First-principles data

We ran DFT-r2SCAN on chlorine at the coincidence-lattice interface of iridium (111) with the tantalum-terminated (0001) face of WC-type TaN (most stable site, solute coverage 1 atom per 1.02 nm², 16:13 coincidence cell, 13.9° rotation, TaN strained 2.7% and 2.7%) (remark: an idealized interface, with no sites tried inside the TaN) and found that its shortest Cl-Ir distance from the solute is 2.29 Å, its shortest Cl-Ta distance from the solute is 2.35 Å, its Bader charge of the Cl solute is -0.56 e and its Voronoi volume of the Cl solute is 15.4 Å³.